DFT results

compound & system & method & remark & result \\
\hline
amorphous In-Ga oxide (In:Ga = 1:2) & In atom (bonded to 6 O at 2.17 to 2.26 Å), defect-free, quenched sample 2 & r2SCAN meta-GGA & such values missed their lab check, which had only other elements; a learned potential made the glass & C_Q (e²qQ/h) of ¹¹⁵In 138 MHz; η (EFG) 0.13 \\
low-density amorphous structure of InGaZnO4 at 5.53 grams per cubic centimetre & In atom (with a share of the trapped electrons; neighbours O at 2.10, 2.11, 2.48 and 2.49 Å; H at 1.95 Å; nearest metal In at 2.77 Å; 1.43 Å from the defect) at an O vacancy holding one H (charge -1; as H on metal; the missing O was bonded to 2 In and 1 Ga; nearest metals In at 1.4 Å, In at 2.1 Å, Ga at 2.7 Å, Ga at 3.2 Å and Zn at 3.2 Å) & LAK on r2SCAN geometries & such values missed their lab check, which had only other elements; a learned potential made the glass; it may ionize in a larger cell; metals trap two of the electrons, and in HSE06 such forms are almost never as stable as charge +1 & C_Q (e²qQ/h) of ¹¹⁵In -295 MHz; η (EFG) 0.53 \\
amorphous oxide with a metal composition of In:Ga:Zn = 3:1:2 & In atom (bonded to 6 O at 2.11 to 2.47 Å), sample 4, generated by quenching, no defect introduced & r2SCAN meta-GGA & such values missed their lab check, which had only other elements; a learned potential made the glass & C_Q (e²qQ/h) of ¹¹⁵In 174 MHz; η (EFG) 0.65 \\
amorphous ternary oxide containing indium and zinc in a mole ratio of 1 to 1 & In atom (bonded to 6 O at 2.14 to 2.32 Å), sample 1, generated by quenching, no defect introduced & LAK on r2SCAN geometries & such values missed their lab check, which had only other elements; a learned potential made the glass & C_Q (e²qQ/h) of ¹¹⁵In 23 MHz \\
amorphous ternary oxide containing indium and gallium in a mole ratio of 1 to 1 & In atom (bonded to 5 O; 3.23 Å from the defect) at interstitial H (charge -1; as a hydroxyl; nearest metals Ga at 2.4 Å, Ga at 2.4 Å, Ga at 2.6 Å, In at 2.9 Å and In at 3.1 Å) & LAK on r2SCAN geometries & such values missed their lab check, which had only other elements; a learned potential made the glass; it may ionize in a larger cell; metals trap two of the electrons, and in HSE06 such forms are almost never as stable as charge +1; includes a lasting rearrangement of the glass & C_Q (e²qQ/h) of ¹¹⁵In -250 MHz \\
amorphous In-Ga-Zn oxide (In:Ga:Zn = 10:1:1) & In atom (bonded to 5 O at 2.07 to 2.29 Å), defect-free, quenched sample 3 & r2SCAN with semicore states & such values missed their lab check, which had only other elements; a learned potential made the glass & C_Q (e²qQ/h) of ¹¹⁵In 128 MHz \\
amorphous ternary oxide containing indium and zinc in a mole ratio of 5 to 1 & In atom (bonded to 6 O; 1.99 Å from the defect) at an O vacancy (charge +2; the missing O was bonded to 3 In; nearest metals In at 2.0 Å, In at 2.3 Å, In at 2.7 Å, In at 3.2 Å and In at 3.3 Å) & r2SCAN meta-GGA & such values missed their lab check, which had only other elements; a learned potential made the glass & C_Q (e²qQ/h) of ¹¹⁵In -196 MHz; η (EFG) 0.62 \\
amorphous In-Ga-Zn oxide (In:Ga:Zn = 4:2:3) & In atom (bonded to 6 O at 2.12 to 2.39 Å), defect-free, quenched sample 4 & HSE06 on r2SCAN geometries & such values missed their lab check, which had only other elements; a learned potential made the glass & C_Q (e²qQ/h) of ¹¹⁵In -190 MHz \\
amorphous oxide with a metal composition of In:Ga:Zn = 3:1:1 & In atom (bonded to 6 O; 3.68 Å from the defect) at interstitial H (charge -1; as a hydroxyl; nearest metals In at 2.5 Å, In at 2.6 Å, In at 2.7 Å, Zn at 2.8 Å and In at 2.8 Å) & LAK on r2SCAN geometries & such values missed their lab check, which had only other elements; a learned potential made the glass; metals trap two of the electrons, and in HSE06 such forms are almost never as stable as charge +1; includes a lasting rearrangement of the glass & C_Q (e²qQ/h) of ¹¹⁵In 94 MHz \\
amorphous ternary oxide containing indium and gallium in a mole ratio of 2 to 1 & In atom (with a share of the trapped electrons; neighbours O at 2.11, 2.17, 2.33, 2.37 and 2.44 Å; nearest metal Ga at 2.60 Å; 2.51 Å from the defect) at interstitial H (charge -1; as a hydroxyl; nearest metals In at 2.4 Å, In at 2.5 Å, In at 2.6 Å, Ga at 2.8 Å and In at 3.1 Å) & HSE06 on r2SCAN geometries & such values missed their lab check, which had only other elements; a learned potential made the glass; the structure isn't a minimum in HSE06; it may ionize in a larger cell; metals trap two of the electrons, and in HSE06 such forms are almost never as stable as charge +1 & C_Q (e²qQ/h) of ¹¹⁵In 293 MHz; η (EFG) 0.43 \\
amorphous In-Ga-Zn oxide (In:Ga:Zn = 2:2:1) & In atom (bonded to 6 O at 2.12 to 2.33 Å), defect-free, quenched sample 8 & r2SCAN meta-GGA & such values missed their lab check, which had only other elements; a learned potential made the glass; the sign means little, as η is near 1 & C_Q (e²qQ/h) of ¹¹⁵In 160 MHz; η (EFG) 0.93 \\
amorphous In2O3 & In atom (bonded to 5 O; 3.54 Å from the defect) at interstitial H (charge -1; as a hydroxyl; nearest metals In at 2.6 Å, In at 2.7 Å, In at 3.0 Å, In at 3.1 Å and In at 3.2 Å) & LAK on r2SCAN geometries & such values missed their lab check, which had only other elements; a learned potential made the glass; it may ionize in a larger cell; metals trap two of the electrons, and in HSE06 such forms are almost never as stable as charge +1; includes a lasting rearrangement of the glass & C_Q (e²qQ/h) of ¹¹⁵In 121 MHz \\
amorphous oxide with a metal composition of In:Ga:Zn = 2:1:1 & In atom (bonded to 5 O; 3.59 Å from the defect) at an O vacancy holding one H (charge +1; as H on metal; the missing O was bonded to 4 In; nearest metals In at 2.0 Å, In at 2.3 Å, In at 2.5 Å, In at 2.7 Å and In at 3.6 Å) & HSE06 on r2SCAN geometries & such values missed their lab check, which had only other elements; a learned potential made the glass & C_Q (e²qQ/h) of ¹¹⁵In 182 MHz \\
amorphous oxide with a metal composition of In:Ga:Zn = 5:1:6 & In atom (bonded to 6 O at 2.10 to 2.55 Å), sample 3, generated by quenching, no defect introduced & r2SCAN meta-GGA & such values missed their lab check, which had only other elements; a learned potential made the glass & C_Q (e²qQ/h) of ¹¹⁵In 260 MHz; η (EFG) 0.27 \\
amorphous oxide with a metal composition of In:Ga:Zn = 3:2:1 & In atom (bonded to 5 O; 3.47 Å from the defect) at interstitial H (charge -1; as H on metal; nearest metals In at 1.9 Å, In at 1.9 Å, Zn at 2.7 Å, In at 3.2 Å and In at 3.3 Å) & HSE06 on r2SCAN geometries & such values missed their lab check, which had only other elements; a learned potential made the glass; usually not the lowest form at this charge & C_Q (e²qQ/h) of ¹¹⁵In -332 MHz \\
amorphous oxide with a metal composition of In:Ga:Zn = 2:1:2 & In atom (bonded to 5 O at 2.05 to 2.33 Å), sample 3, generated by quenching, no defect introduced & r2SCAN with semicore states & such values missed their lab check, which had only other elements; a learned potential made the glass & C_Q (e²qQ/h) of ¹¹⁵In -321 MHz \\
amorphous oxide with a metal composition of In:Ga:Zn = 1:2:1 & In atom (bonded to 6 O; 3.46 Å from the defect) at an O vacancy holding one H (charge +1; as H on metal; the missing O was bonded to 1 Ga and 3 Zn; nearest metals Zn at 1.7 Å, Zn at 1.9 Å, Zn at 2.1 Å, Ga at 2.7 Å and In at 3.5 Å) & HSE06 on r2SCAN geometries & such values missed their lab check, which had only other elements; a learned potential made the glass & C_Q (e²qQ/h) of ¹¹⁵In 133 MHz \\
amorphous oxide with a metal composition of In:Ga:Zn = 4:1:1 & In atom (bonded to 4 O; to 5 O without the defect; 2.13 Å from the defect) at an O vacancy (charge +2; the missing O was bonded to 2 In and 1 Ga; nearest metals In at 2.1 Å, In at 2.2 Å, Ga at 2.2 Å, In at 3.2 Å and In at 3.9 Å) & r2SCAN meta-GGA & such values missed their lab check, which had only other elements; a learned potential made the glass & C_Q (e²qQ/h) of ¹¹⁵In 297 MHz; η (EFG) 0.60 \\
amorphous ternary oxide containing indium and zinc in a mole ratio of 1 to 5 & In atom (bonded to 5 O; 3.81 Å from the defect) at an O vacancy holding two H (charge 0; as two H on metals; the missing O was bonded to 3 In; nearest metals In at 2.0 Å, In at 2.3 Å, In at 2.8 Å, Zn at 3.5 Å and Zn at 3.6 Å) & r2SCAN meta-GGA & such values missed their lab check, which had only other elements; a learned potential made the glass & C_Q (e²qQ/h) of ¹¹⁵In -120 MHz; η (EFG) 0.56 \\